Computed values

| crystal | symmetry | system | theory | remark | result |
|---|---|---|---|---|---|
| MnFeNi2B4 | Pmm2 | - | r²SCAN | - | maximum on-site magnetic moment 2.36 μB; volume magnetization μ0M 0.81 T; abs(P(EF)) 20 %; ferromagnetic stabilization energy relative to the lowest competing magnetic order 10.2 meV per magnetic atom |
| TmY7Ac8O24 | P1 | - | r²SCAN, of the electrons alone, at long wavelengths | - | birefringence δ 0.035; refraction index 2.027 |
| yttrium oxytelluride | I4/mmm | - | r²SCAN | - | E_f -3.26 eV per atom |
| KSr₃Ta₄O₁₂ | P6̄m2 | - | r²SCAN | - | cell volume per atom 13.9 Å3/atom |
| CdIn (112̄0) | R3̄m | - | r²SCAN+rVV10 | - | surface energy γ 0.63 J/m² |
| ScHS | P213 | - | r²SCAN | - | crystal density 2.97 g/cm3; formation energy ΔEcp relative to the most competing phases 113 meV atom⁻¹; cohesion energy 4.56 eV per atom |
| ordered In₀.₂₅Al₀.₇₅Sb | P3m1 | - | HSE | - | calculated minimum direct band gap 1.20 eV; calculated band gap with SOC 0.94 eV |
| Sc₄Si₇ | Fmm2 | - | r²SCAN, for the best-conducting or the mean polarisation | above a zero of ε1 at 1.18 eV that is too damped to count | lowest plasmon energy for the electric field along the most conductive direction or averaged over directions 17.00 eV |
| Cd₂GeSiAs₄ | I4̄ | - | Boltzmann equation in r²SCAN+rVV10 | - | Wigner coherence term as a fraction of the total lattice thermal conductivity at room temperature (r2SCAN, Boltzmann transport) 1.11 %; ratio of maximum to minimum directional lattice thermal conductivity at room temperature from the Boltzmann transport equation with the r2SCAN functional 1.11; lattice thermal conductivity along the least conductive direction at room temperature (BTE, r2SCAN) 6.40 W/(m K); average frequency-normalised phonon linewidth at room temperature (Boltzmann transport, r2SCAN) 1.17 %; average κ_lat (r2SCAN+vdW, 300 K) 6.9 W/(m K) |
| yttrium tungstate | P1̄ | temperature: 300 | Boltzmann equation in r²SCAN | - | direction-averaged lattice contribution to the thermal conductivity at room temperature from Boltzmann transport theory at the r2SCAN level 1.45 W/(m K); lattice thermal conductivity along the least conductive direction at room temperature (BTE, r2SCAN) 1.24 W/(m K); ratio of maximum to minimum directional lattice thermal conductivity at room temperature from the Boltzmann transport equation with the r2SCAN functional 1.30; mean relative phonon linewidth at room temperature (r2SCAN) 3.7 %; Wigner coherence term as a fraction of the total lattice thermal conductivity at room temperature (r2SCAN, Boltzmann transport) 34.54 % |
| Y4CoSc3W4O24 | P1 | - | HSE | - | calculated minimum direct band gap 3.73 eV; calculated band gap with SOC 3.68 eV |
| Mg₆WO₈ | Cmmm | - | r²SCAN | - | magnetic moment 0.00 μB/atom |
| NbAu₄ | I4/m | start: r²SCAN | G0W0@r²SCAN | - | excited-electron lifetime at 2 eV from one-shot GW 2.4 fs; inelastic mean free path of electrons at 2 eV from one-shot GW 1.4 nm; inelastic lifetime τ of 2 eV holes in the G0W0 approximation 6.9 fs; inelastic scattering length of holes at 2 eV in the G0W0 approximation 3.2 nm; inelastic mean free path of electrons at 5 eV from one-shot GW 1.1 nm |
| zinc-blende CdS | F-43m | temperature: 300, grain: 50, mass of: S, mass: 79.0 | Boltzmann equation in r²SCAN, with S's mass set to 79 | - | wave-like tunneling fraction of the lattice thermal conductivity at room temperature from the Boltzmann transport equation in r2SCAN with the mass of one element altered 1.07 %; four-phonon contribution to the total scattering rate of heat-carrying phonons at room temperature with one element's mass modified (BTE, r2SCAN) 28.6 %; κ-weighted median phonon MFP at room temperature with mass substitution on one element (Boltzmann transport, r2SCAN meta-GGA) 172.3 nm; κph,a (300 K, r2SCAN BTE, modified mass for one atomic species) 10.58 W/(m K); κL along b at room temperature (r2SCAN, phonon BTE, modified mass for one element) 10.58 W/(m K); c-axis lattice thermal conductivity at room temperature from the Boltzmann transport equation in r2SCAN with the atomic mass of one element altered 10.58 W/(m K) |
| sodium hexachlorotitanate | P3̄m1 | - | r²SCAN+rVV10 | - | cell volume per atom 23.7 Å3/atom |
| ZrSnO₄ | Cmmm | - | HSEsol | - | magnetic moment 0.00 μB/atom |